{"formula": "SiSe2F5", "sg": "C2/m, No. 12", "case": "applied [100]–[010] shear of +2.25%", "xc": "HSE06+D3(BJ)", "remark": "without LO-TO splitting", "maximum zone-center phonon frequency (no LO-TO splitting) [cm-1]": 836}
{"formula": "chalcopyrite AgInS2", "case": "applied [100]–[001] shear of +1.5%", "xc": "CHGNet 0.3.0 (machine-learned potential)", "remark": "without LO-TO splitting", "maximum zone-center phonon frequency (no LO-TO splitting) [cm-1]": 240}